trigonal Ga6N3P2As (#156); PBEsol; E_f -0.21 eV atom⁻¹
orthorhombic PrCoP2 (#64); PBE; E_f -0.99 eV atom⁻¹